With DFT-r2SCAN, we obtain for Li2VO2(PO4) (space group Pna21) (at 300 K) a lattice thermal conductivity within one 100 nm grain (a) of 1.3 W/(m K), a lattice thermal conductivity within one 100 nm grain (b) of 2.4 W/(m K) and a lattice thermal conductivity within one 100 nm grain (c) of 2.2 W/(m K).
With r²SCAN+U, we obtain for CrZrO4 (space group P2/c) (at 300 K) a lattice thermal conductivity within one 100 nm grain (a) of 7.1 W/(m K), a lattice thermal conductivity within one 100 nm grain (b) of 5.1 W/(m K) and a lattice thermal conductivity within one 100 nm grain (c) of 7.3 W/(m K).
With r²SCAN+U, we obtain for Co1 Cr1 O6 W1 (space group P42nm) (at 300 K) a lattice thermal conductivity within one 100 nm grain (a) of 12 W/(m K), a lattice thermal conductivity within one 100 nm grain (b) of 12 W/(m K) and a lattice thermal conductivity within one 100 nm grain (c) of 11 W/(m K).
With DFT-r2SCAN, we obtain for La1 O12 Sc4 Y3 (space group Pm) (at 300 K) a lattice thermal conductivity within one 100 nm grain (a) of 2.3 W/(m K), a lattice thermal conductivity within one 100 nm grain (b) of 2.2 W/(m K) and a lattice thermal conductivity within one 100 nm grain (c) of 2.3 W/(m K).